First-principles data

1. Zr<sub>3</sub>Ni<sub>4</sub>Ge<sub>2</sub>Si<sub>2</sub> [Immm, #71], (010)-plane biaxial strain: +3%, cell clamped out of plane: HISS density of states within about 0.4 eV of the Fermi level 0.267 states/eV per atom, energy relative to the unstrained cell 32.50 meV/atom, mean in-plane stress, positive in tension 11.18 GPa